Simulation summary

Crystal, Space group, System, expt., Theory, Remark, Result
AuAlTe2, I-42d, -, -, r²SCAN, -, bulk modulus K 56 GPa
Si2H2Cl4, P21/c, -, -, HSE06+D3, -, volume per atom 25.1 Å³ per atom
ScSiTe₃, P3̄1m, -, -, rVV10, -, volume per atom 31.1 Å³ per atom
CoPd5, Cmmm, -, -, PET-OMat-S (machine-learned potential), -, polycrystalline shear modulus in the Voigt-Reuss-Hill approximation 57.28 GPa; Young's modulus E in the Hill approximation 153.0 GPa; Hill-averaged Poisson ratio 0.336; polycrystalline P-wave velocity 4.565 km/s; polycrystalline transverse sound velocity 2.269 km/s; θ_D from elastic constants 309.4 K
Rb₂HgSnSe₄, I4̄2m, -, -, LDA, without LO-TO splitting, top zone-centre optical mode 237 cm^-1
Mo₂W₇, P3̄m1, -, -, PBEsol, -, volume per atom 15.6 Å³ per atom
alpha-PbO2-type SnO₂, Pbcn, -1.5% (100) biaxial strain, unstrained SnO2 (P42/mnm): electron mass = 0.3 m_e (density-of-states), SOGGA, -, electron effective mass 0.18 m_e
Cu4CoAl5, P4/mmm, -, -, r²SCAN, -, a 2.947 Å; unit-cell parameter c 14.49 Å; crystallographic density D_x 5.911 g/cm³; avg. NN distance r_NN 2.522 Å
CsKZnPb, Ama2, keeping the CsKCdPb lattice, -, PBEsol, -, avg. NN distance r_NN 3.244 Å; mean distance d_avg of the 2 nearest atoms from the Zn site 2.681 Å
CaZrN₂, R3̄m, "P2/m ordering, 50% unlike pairs", -, optB86b-vdW, doubtful: it includes the strain energy of another functional's geometry, ΔE relative to the R3̄m configuration -0.005 meV atom⁻¹
MgIr₂Sn₂, P3̄m1, -, -, r2SCAN+SOC, -, electronic DOS in a window of about ±0.2 eV centered on the Fermi energy 0.402 states/eV per atom
HfCoNiSi2, Cccm, -, -, r²SCAN, -, maximum distance from Ni to its first-shell neighbors 2.246 Å
ZnMn₂SnO₆, R3, moments aligned ferromagnetically, -, r²SCAN, -, harmonic mean of the directional hole effective masses 0.671 m_e; maximum local spin moment 4.080 μB
Lu3O, P63/mcm, -, -, r²SCAN, -, bulk modulus K 76 GPa
C₈H₄N₂S₂, P2₁/c, pressurized to 6 GPa, -, r2SCAN+D3(BJ), -, lowest ω_opt(Γ) (< 0 if imaginary) 54.05 cm^-1
TaRh, P4/nmm, -, -, r²SCAN, -, E_form -0.45 eV/atom
InGaSSe, R3m, -1.6% (0001) biaxial strain, -, r2SCAN0, -, calculated E_gap 2.83 eV
HfTa₂Pt₂S₁₀, C2/m, "+4.5% biaxial strain in (001), no Poisson relaxation", -, r2SCAN+D3(BJ), -, calculated E_gap 0.00 eV
Sn₂Ge₃C, P3m1, -, -, HSE06, -, E_form 0.46 eV/atom
TaVSi, P6̄2m, -, -, r²SCAN, -, electronic DOS in a window of about ±0.2 eV centered on the Fermi energy 0.292 states/eV per atom; spin polarization P close to the Fermi level -17.47 %; maximum local spin moment 1.293 μB
Ge₂SeTe, Pmn2₁, -, -, LDA, -, volume per atom 24.2 Å³ per atom
MoTaS₄, Pmmn, -, -, rVV10, -, E_form -1.05 eV/atom
Sn₈Si₇C, R3m, -, -, PET-OMat-S (machine-learned potential), -, E_form 0.32 eV/atom
Ti₂IrCo, R3̄m, -, -, OFR2, -, electronic DOS in a window of about ±0.4 eV centered on the Fermi energy 0.617 states/eV per atom; maximum local spin moment 1.336 μB